Simulation summary

## Nb2W5C7 (P-6m2)
DFT (PBEsol) results
K$_{0}$: 368 GPa